| Formula | Symmetry | Functional | Formation energy per atom [eV/atom] |
|---|---|---|---|
| K₂Ca₂Fe₄O₉ | P4/mmm | DFT (r2SCAN) | -2.04 |